Calculated properties

Calculations on Sc5ZrGe3Se3 (space group Cm, no. 8) with HSE06 yield a formation energy of -1.3 eV/atom.